Simulation summary

Formula & Symmetry & Theory & Remark & top zone-centre optical mode [cm-1] \\
\hline
Sr2CoIrIn4 & Amm2 & hybrid DFT (HSE06) & without LO-TO splitting & 173 \\
InAl4SbAs4 & R3m & DFT (PBEsol) & without LO-TO splitting & 372 \\